First-principles data

Within transition-state theory on optB88-vdW//r2SCAN+rVV10, the reaction O-[C8H11O2Si]* + Ru(EtCp)2 → O-Ru(EtCp)* + [C8H11O2Si]EtCp (Ru(EtCp)2 = bis(ethylcyclopentadienyl)ruthenium) at a full inhibitor layer of trimethoxy(phenyl)silane (bound by SiPh(OMe)3 + H* → SiC8H11O2* + CH4O; 2.1 per nm²) on a-SiO2 with an OH site density of 4.1 sites/nm² (A = 1.45 nm², P = 10 Pa) (remark: not checked against measurements; a higher saddle may lie on the way; from a constrained structure, not a true saddle; one patch of a glass that a learned potential made; the separated products may be too high; the slab has a lower form; with estimated vibrations) is found to have a log10 of the net rate per site in s⁻¹, ignoring competing reactions (150 °C) of -38.1, a log10 of the net rate per site in s⁻¹, ignoring competing reactions (250 °C) of -31.4 and a log10 of the net rate per site in s⁻¹, ignoring competing reactions (350 °C) of -26.9.